Calculated properties

Compound & System & Functional & Remark & O 1s BE shift (initial state only) vs. mean O BE of the defect-free film [eV] & ΔE$_{B}$(O 1s, initial state) with respect to the same site in the defect-free cell [eV] \\
\hline
low-density a-InGaZnO$_{4}$ (ρ = 5.53 g/cm³) & O atom (bonded to 1 In and 2 Ga; 3.00 Å from the defect) at interstitial H (charge -1; as H on metal; nearest metals In at 1.9 Å, In at 2.0 Å, Zn at 2.2 Å, Ga at 3.2 Å and Zn at 3.3 Å) & r²SCAN & not checked against measurements; a learned potential made the glass; usually not the lowest form at this charge; without the cell's charged background, about 0.2 eV higher per unit of positive charge; with the core hole its sign may differ & -0.07 & -0.36 \\